formula  case  theory  shortest hydrogen bond (N-H···O, from the adsorbate's H to the acceptor) [Å]
pyrrole adsorbed on α-quartz SiO2(0001) with 9.7 geminal silanols per nm²  associative (non-dissociative) adsorption at 0.70 nm⁻²  r²SCAN+rVV10  2.13